| compound | case | method | remark | result |
|---|---|---|---|---|
| indium gallium oxide (amorphous, 1 In per 2 Ga) | Ga atom (bonded to 4 O; 3.92 Å from the defect) at an O vacancy (charge 0; the missing O was bonded to 3 Ga; nearest metals Ga at 1.6 Å, Ga at 1.7 Å, Ga at 2.3 Å, Ga at 2.9 Å and Ga at 3.1 Å) | r²SCAN | such values missed their lab check; a learned potential made the glass | quadrupole coupling C_Q of ⁷¹Ga -31.1 MHz; field-gradient asymmetry η 0.86 |
| gallium zinc oxide (amorphous, 2 Ga per 1 Zn) | Ga atom (bonded to 4 O; 3.97 Å from the defect) at interstitial H (charge -1; as H on metal; nearest metals Zn at 1.7 Å, Ga at 1.7 Å, Ga at 3.2 Å, Ga at 3.3 Å and Ga at 3.4 Å) | LAK on r2SCAN geometries | such values missed their lab check; a learned potential made the glass; usually not the lowest form at this charge; includes a lasting rearrangement of the glass | quadrupole coupling C_Q of ⁷¹Ga 23.9 MHz |
| am-Ga2O3 | Ga atom (bonded to 5 O at 1.84 to 2.15 Å), pristine structure from quench run 6 | HSE06 on r2SCAN geometries | such values missed their lab check; a learned potential made the glass | quadrupole coupling C_Q of ⁷¹Ga -21.7 MHz |
| a-In–Ga–Zn–O with cation ratio In:Ga:Zn = 2:3:1 | Ga atom (bonded to 4 O; 3.24 Å from the defect) at an O vacancy holding two H (charge +2; as one H on metal and a hydroxyl; the missing O was bonded to 1 In and 2 Ga; nearest metals Ga at 1.8 Å, In at 2.2 Å, Ga at 2.5 Å, Ga at 3.4 Å and Ga at 3.8 Å) | r²SCAN | such values missed their lab check; a learned potential made the glass | quadrupole coupling C_Q of ⁷¹Ga 7.1 MHz; field-gradient asymmetry η 0.12 |